First-principles data

crystal & space group & case & theory & remark & result \\
\hline
intermetallic Ni2AgSn & Ama2, no. 40 & (100)-oriented surface, thickness t = 6.6 Å & HSE & doubtful: it includes the strain energy of another functional's geometry & surface formation energy 0.97 J/m² \\
hafnium cobalt silicide HfCoSi3 & Cmmm, no. 65 & (010)-oriented surface, thickness t = 10.2 Å & GGA-PBEsol & - & work function φ 5.11 eV \\
intermetallic NbWMn4 & F-43m, no. 216 & Zr on the W site (Zr_W), substituted fraction x = 1/4 & HSEsol & - & density of states within about 0.4 eV of the Fermi energy 0.568 states/eV per atom; spin polarization near the Fermi level 45.11 %; largest atomic spin magnetic moment 3.774 μB \\
Y2CN2O2 & P63/mmc, no. 194 & B on the C site (B_C), substituted fraction x = 1/6 & r2SCAN+rVV10 & - & substitution energy 1.07 eV \\
Ga3Al4PAs6 & Cm & Cd substituting for Ga (next to 2 As and 2 P), 1 in 6 & HSE & - & computed largest spacing between adjacent energy levels near the Fermi level 1.919 eV; computed energy gap between occupied and unoccupied states 0.000 eV \\
Se18S8I & P1, no. 1 & near configuration & LC-ωPBE & doubtful: it includes the strain energy of another functional's geometry & defect pairing energy (negative when pairing is favourable) -1.571 eV \\
ordered PtS0.5Te1.5 & - & neutral S-site vacancy (V_S) in a sheet, simulation box of 36 atoms & HSE & - & distance between the outermost atomic planes 3.488 Å; average outward displacement of the defect's nearest neighbors 0.031 Å; largest host-atom relaxation distance 0.123 Å \\
HfZr2C3 & P-3m1 & (10-10) surface, 8.5 Å film & TM & - & work function φ 3.62 eV \\